Within r2SCAN, the (10-10) surface plane of TiReSi (P-62m, no. 189) (thickness t = 19.7 Å) is found to have an E_vac − E_F of 4.57 eV.